Computed values

Ca2GeSiN4 in Pbca
functional: r2SCAN meta-GGA
formation energy from the elements: -1.12 eV atom⁻¹

BeNiCo3B3 in Pmn21, #31
functional: DFT (PBEsol)
formation energy from the elements: -0.42 eV atom⁻¹